Calculated properties

wurtzite GaN, substitutional calcium on the gallium site paired with substitutional manganese on the gallium site, charge +1, spin 1, about Cs symmetry, nucleus: Ga with 4 N at 1.92 to 2.03 Å, 3.2 Å from the atom with the most spin, mean of 2 alike by DD-PBE0 on HSE06 geometries (remark: the isotropic part lacks core polarization) → isotropic ⁶⁹Ga hyperfine coupling a 26.0 MHz, axial ⁶⁹Ga hyperfine coupling b (A∥ = a + 2b) 2.05 MHz